First-principles data

ScMg2In4 (space group Cmmm) by r²SCAN -> bulk modulus 52 GPa